First-principles data

Crystal	Theory	Result
gas-phase formation of NbH3F2 and HF from NbH2F3 and H2 by protonolysis	ωB97X-D3(BJ)	distance between the newly bonded Nb and H atoms in the first product 1.71 Å; Nb-H Mayer BO (bond formed, product 1) 0.95; Hirshfeld charge of Nb in the first product 0.81 e; newly formed H–F bond distance in product 2 0.93 Å; Mayer's bond order for the new hydrogen-fluorine bond in the second-listed product 0.97
gas-phase ligand exchange Nb((CH3)3CN)(N(CH3)2)3 + SiH(CH3)3 → NbH((CH3)3CN)(N(CH3)2)2 + Si(CH3)3(N(CH3)2)	ωB97X-D3(BJ)	distance between the newly bonded Nb and H atoms in the first product 1.81 Å; Nb-H Mayer BO (bond formed, product 1) 0.94; Hirshfeld charge of Nb in the first product 0.69 e; newly formed Si–N bond distance in product 2 1.74 Å; Mayer's bond order for the new silicon-nitrogen bond in the second-listed product 1.07; net charge on Si in the second product from Hirshfeld population analysis 0.41 e